At the isotropic Eliashberg theory in r2SCAN level, cubic Nb13Ge3 (space group No. 202) (spin-orbit: if heavy) shows an isotropic Migdal–Eliashberg critical temperature of 17.1 K.